At the r2SCAN level, C9H27Ge4 (R-3) shows an electronic band gap at the r2SCAN level without SOC of 4.50 eV.

At the r2SCAN level, Nb3C2S (P6_3/mmc) shows an unscreened intraband plasma energy of 4.64 eV, a lowest plasmon energy of 23.20 eV, a negative of the ratio of the real to the imaginary part of the permittivity at 633 nm of 0.61, a solar absorptance of an opaque sample of 32 %, a daylight transmission at 10 nm thickness of 20 % and an energy width ΔE of the hyperbolic window of 0.00 eV.

According to r2SCAN+rVV10, Rb2EuI4 (rubidium europium iodide) (Pbam) has an E_f of -1.78 eV atom⁻¹.

At the r2SCAN with spin–orbit coupling level, Cd4Te2SeS (I-42m) shows an Eg (r2SCAN+SOC) of 0.77 eV.

At the r2SCAN level, the Ti-Ni-Cu compound Ti2Ni3Cu2 (C2/m) shows an interband ε2 at 3 eV of 23 and an interband ε2 at 5 eV of 8.6.

At the r2SCAN level, LiGd2IrO6 (P21/c) shows a partial DOS of Gd 5d states at EF per eV and Gd atom of 0.016, a partial DOS of Gd 4f states at EF per eV and Gd atom of 0.003, a partial DOS of Ir 5d states at EF per eV and Ir atom of 0.34 and a partial DOS of O 2p states at EF per eV and O atom of 0.044.

At the r2SCAN level, La2PtSn3 (Pmm2) shows a Bader volume averaged over La sites of 24.3 Å^3, a Bader volume averaged over Pt sites of 29.3 Å^3 and a Bader volume averaged over Sn sites of 29.9 Å^3.

At the r2SCAN level, Sc2SnP (scandium tin phosphide) (R-3m) shows a Bader volume averaged over Sc sites of 11.7 Å^3, a Bader volume averaged over Sn sites of 36.1 Å^3 and a Bader volume averaged over P sites of 27.2 Å^3.

At the r2SCAN level, the Ca-Mg-Ga compound Ca3Mg2Ga (Cmmm) shows a Ga 4s orbital occupancy per atom of 1.7, a Ga 4s-band center vs. EF (occupied states) of -5.71 eV, a Ga 4p orbital occupancy per atom of 3.5 and a Ga 4p-band center vs. EF (occupied states) of -1.24 eV.

At the r2SCAN level, Y2MgAg4Al3 (P-4m2) shows a lightness (L*) of 76, a CIE 1976 a* coordinate of 12, a yellowness (b*) of 9 and a C* of 15.

At the r2SCAN+rVV10 level, Rb7ZrP4 (Pmn21) shows a main component Vzz of the EFG tensor at Zr of -1.17 ×10²¹ V/m², an electric field gradient asymmetry η at the zirconium nucleus of 0.92, a Zr quadrupolar coupling magnitude of 4.99 MHz and a highest NQR transition frequency for Zr of 1.34 MHz.

At the r2SCAN+rVV10 shifted to the HSE06 gap level, PdNaH2F8 (P-1) shows a n(589 nm) at 32° from the b axis of 0.39, a refractive index for 589 nm light polarised at an angle of 50° to the a-axis of 0.43 and an index of refraction at 589 nm for light polarized perpendicular to the ab-plane of 1.81.

At the r2SCAN level, the La-Pd-Zn compound La6PdZn5 (Cmmm) shows a lightness (L*) of 82, a CIE 1976 a* coordinate of -3, a yellowness (b*) of 1 and a C* of 3.

According to r2SCAN, the Mg-Ni-Ir compound Mg2NiIr (P4/mmm) has an ωp of 4.96 eV, a root-mean-square Fermi velocity of 6.02 ×10⁵ m/s, a bulk resistivity × electron mean free path of 13.0 ×10⁻¹⁶ Ω m², a lowest free-carrier plasma energy of 4.69 eV, a largest principal value of ωp of 5.10 eV and a ρ × λ (best axis) of 12.9 ×10⁻¹⁶ Ω m².

According to HSE06, BaMn3C4O12 (R32) has a size of the largest magnetic moment inside any manganese atomic sphere of 4.25 μB.

At the r2SCAN level, the Ba-Pd-Au compound Ba4Pd3Au (Pmm2) shows a lightness (L*) of 71, a CIE 1976 a* coordinate of 1, a yellowness (b*) of 1 and a C* of 1.